Computed values

| Crystal | Symmetry | Case | Method | Remark | Result |
|---|---|---|---|---|---|
| sinoite (disilicon dinitride oxide) | - | nearest-neighbor V_N–V_Si pair, charge +1, spin 1, about C1 symmetry, nucleus: N with 1 N at 1.40 Å and 2 Si at 1.82 to 1.95 Å, 5.05 Å from the atom with the most spin | r²SCAN on HSE06 geometries | - | net spin on the atom (in its Voronoi cell) 0.458 electrons |
| Si0.5Ge0.5(100)-(2×1), with one H on each dimer atom | - | reaction Si-H* + ZrCl4 → Si-ZrCl3* + HCl (ligand exchange on a hydrogen-ended surface), 1.22 nm² cell | transition-state theory on RPBE//r²SCAN+rVV10 | not checked against measurements; one random arrangement of the alloy; the products lie above the transition state | log10 of the rate of crossing the barrier in s⁻¹ (from the gas at 1 Torr, per free site, 100 °C) -27.3; log10 of the rate of crossing the barrier in s⁻¹ (from the gas at 1 Torr, per free site, 200 °C) -21.1; log10 of the rate of crossing the barrier in s⁻¹ (from the gas at 1 Torr, per free site, 300 °C) -17.0; log10 of the rate of crossing the barrier in s⁻¹ (from the gas at 1 Torr, per free site, 400 °C) -14.1 |
| the reaction acac* → CH3C(CH)O* + CH3CO* on Si-terminated CoSi2(111) | - | acac: acetylacetonate | RPBE//rev-vdW-DF2 | - | activation barrier from the adsorbed reactant 0.85 eV |
| ferroelectric orthorhombic hafnium(IV) oxide | - | Si_Hf center, charge +1, spin 1/2, about C1 symmetry, nucleus: O with 3 Hf at 2.00 to 2.22 Å, 2.84 Å from the atom with the most spin | DD-PBE0 on HSE06 geometries | the electron may be partly the host's own | isotropic ¹⁷O hyperfine coupling a -5.24 MHz; axial ¹⁷O hyperfine coupling b (A∥ = a + 2b) -4.92 MHz; quadrupole coupling eQVzz/h of ¹⁷O 1.77 MHz; net spin on the atom (in its Voronoi cell) 0.027 electrons |
| O interstitial in 2:3:1 (In:Ga:Zn) amorphous In-Ga-Zn oxide | - | at a site where it rests at charge 0 as a peroxide ion, with O bonded to Ga at 2.06 Å, Ga at 2.24 Å, In at 2.28 Å, and O bonded to In at 2.19 Å, In at 2.45 Å | HSE06 (relaxed in HSE06) | a learned potential made the glass; not checked against measurements, and a related check on crystals missed; one site in one model | effective correlation energy U -0.71 eV |
| reactant complex (RC) for the ligand-exchange reaction MoO2Br2 + Al(CH3)2Cl → MoO2BrCl + Al(CH3)2Br in the gas phase | - | spin-zero state | ωB97X-D3(BJ) | - | Mo-Br distance (bond that the reaction breaks) 2.38 Å; Mo-Br Mayer bond order (bond that the reaction breaks) 1.13; Al-Cl distance (bond that the reaction breaks) 2.24 Å; Al-Cl Mayer bond order (bond that the reaction breaks) 0.68; Mo-Cl distance (bond that the reaction forms) 2.75 Å; Mo-Cl Mayer bond order (bond that the reaction forms) 0.46 |
| bare C54-TiSi2(001) | - | reaction RuCp2 → C10H9Ru* + H* (by C-H scission, with further changes of bonds; RuCp2 = bis(cyclopentadienyl)ruthenium), 1.57 nm² cell | optB88-vdW//r²SCAN+rVV10 | r2SCAN+rVV10 missed its lab check on barriers; a higher saddle may lie on the way; includes a rearrangement of the surface; other bonds change too; the adsorbed molecule has a nearly broken bond; the slab has a lower form | activation barrier (from the adsorbed state) 0.34 eV |
| indium gallium oxide (amorphous, 1 In per 2 Ga) | - | H atom (of a hydroxyl; nearest O at 1.016 and 1.58 Å; its O has Ga at 1.87 Å (which has 4 O), In at 2.17 Å (6 O)) at interstitial H (charge +1; as a hydroxyl; nearest metals Ga at 2.3 Å, In at 2.5 Å, Ga at 2.7 Å, Ga at 2.8 Å and In at 3.1 Å) | HSE06 on r²SCAN geometries | such values missed their lab check, which had only other elements; a learned potential made the glass | quadrupole coupling C_Q of ²H 0.161 MHz; field-gradient asymmetry η 0.14 |
| rutile TiO2 supercell (8 formula units) with 1 Al substituting for Ti and 1 F for O | - | energetically preferred among sampled configurations, (110) thin film coherent with RuO2, Cm structure, axes a ≤ b of the rutile parent cell | PBEsol on r²SCAN+rVV10 geometries | this method missed its lab check | optical permittivity along a 6.56; optical permittivity along b 6.56; optical permittivity along c 7.16 |
| isolated neutral Cl–I diatomic system | - | lowest electronic state found, relative to the separated-atom limit | scalar-relativistic MP2 | not checked against measurements | interaction energy (0.4 Å apart) 2966.4 eV; interaction energy (0.45 Å apart) 2160.5 eV; interaction energy (0.5 Å apart) 1624.5 eV; interaction energy (0.6 Å apart) 964.3 eV; interaction energy (0.7 Å apart) 579.1 eV; interaction energy (0.8 Å apart) 365.8 eV |
| the reactant complex of the gas-phase reaction MoOF4 + Si(OCH3)(OSiH3)3 → MoO(CH3O)F3 + SiF(OSiH3)3 | - | singlet; second reactant: a molecular model of a methoxy group; surface modeled: silica | ωB97X-D3(BJ) | - | Mo-F distance (bond that the reaction breaks) 1.86 Å; Mo-F Mayer bond order (bond that the reaction breaks) 0.86; Si-O distance (bond that the reaction breaks) 1.67 Å; Si-O Mayer bond order (bond that the reaction breaks) 0.95; Mo-O distance (bond that the reaction forms) 2.39 Å; Mo-O Mayer bond order (bond that the reaction forms) 0.22 |
| the aqueous half-reaction [Cr(OH)(H2O)5]²⁺ + H⁺ + e⁻ ⇌ [Cr(H2O)6]²⁺ | - | - | ωB97M-V/SMD//B3LYP-D4 with 12 explicit outer waters | the method's mean absolute error on like measurements is 0.19 V | standard reduction potential vs SHE -0.26 V |
| amorphous Al2O3 with 7.2 F per nm² | - | reaction Al(CO)* + CO(g) → Al(CO)2* at a top Al atom (originally bonded to 2 O and 2 F), 1.11 nm² cell | HSE06-D3(BJ)//r²SCAN+rVV10 | not checked against measurements; a state may be metastable; one patch of a glass that a learned potential made; the surface is metastable, as it has a lower form | reaction energy of the ligand's uptake 0.52 eV |
| aqueous-phase complexation of [IrCl4(H2O)2]⁻ with Cl⁻ yielding [IrCl5(H2O)]²⁻ and H2O | - | - | r²SCAN-D4/SMD//B3LYP-D4 with no outer waters | the same calculation in ωB97M-V/SMD missed its lab check; the method's mean absolute error on like measurements is 8.8 log units | log10 of the binding constant at 25 °C 4.0 |
| Ru | P63/mmc | B migration by the interstitial mechanism, in the slowest direction, within the (001) plane | r²SCAN+rVV10 + harmonic transition-state theory on rescaled r²SCAN geometries and vibrations | the same calculation in r2SCAN missed its lab check on diffusivities | log10 of the diffusivity in m²/s (100 °C) -32.9; log10 of the diffusivity in m²/s (400 °C) -20.6; log10 of the diffusivity in m²/s (800 °C) -14.9; activation energy of diffusion (Arrhenius slope at 400 °C) 2.04 eV; log10 of the diffusion prefactor D0 in m²/s (400 °C) -5.4 |
| low-density amorphous InGaZnO4 (5.53 g/cm³) | - | Ga atom (bonded to 5 O at 1.89 to 2.01 Å), no defects, quench #6 | r²SCAN with semicore states | such values missed their lab check; a learned potential made the glass | quadrupole coupling C_Q of ⁷¹Ga -8.4 MHz |